Formula  System  Functional  Calculated bandgap energy [eV]  experiment
β-SiC  +1.5% biaxial strain in the (110) plane  PBEsol0  2.81  unstrained SiC (β (cubic, diamond-type), F-43m): band gap = 2.2 eV